Simulation summary

crystal, symmetry, system, functional, remark, surface energy per unit area [J m⁻²]
monoclinic tantalum niobium oxide TaNbO₄(101̄) surface, "Pc, #7", -, r2SCAN meta-GGA, may be polar, 1.4
orthorhombic gadolinium chromium nickel silicide Gd₂CrNiSi₄(111) surface, "Pmmn, #59", -, r2SCAN meta-GGA, -, 1.5
sulvanite-type Cu₃TaSe₄(100) surface, "P4̄3m, #215", -, r2SCAN+rVV10, may be polar, 0.8
trigonal manganese iron scandium oxide MnFeSc₂O₆(101̄0) surface, "P31m, #157", -, r2SCAN meta-GGA, -, 1.2
orthorhombic cadmium telluride CdTe(031) surface, "Pnma, #62", -, r2SCAN+rVV10, -, 0.3
chalcopyrite ZnSnAs₂(100) surface, -, -, r2SCAN+rVV10, -, 0.8
orthorhombic intermetallic TaPtCu(100) surface, "Ama2, #40", -, r2SCAN meta-GGA, -, 1.9
rhombohedral La₂MgGeO₆(022̄1) surface, "R3, #146", -, r2SCAN+U, -, 1.4
beta-TeO₃(022̄1) surface, -, -, r2SCAN+rVV10, -, 1.7
K5AgO2S, P4/mmm, (101) surface, r2SCAN+rVV10, -, 0.4
hexagonal intermetallic ZrTiVMn₃(213̄0) surface, "P6₃mc, #186", spin-paired calculation, DFT (PBEsol), -, 2.9
Gd2Si2O7, P21/c, (001) surface, r2SCAN meta-GGA, -, 0.9
triclinic cesium zinc iron sulfide CsZn₄Fe₅S₁₂(11̄1) surface, "P1, #1", -, r2SCAN meta-GGA, -, 0.6
orthorhombic intermetallic NaHgBi(010) surface, "Pnma, #62", -, r2SCAN+rVV10, -, 0.3
Fe2TaAl, P3m1, (10-11) surface, r2SCAN meta-GGA, -, 2.6
cubic intermetallic Mo₃Mn(111) surface, "Fm3̄m, #225", -, r2SCAN meta-GGA, -, 2.8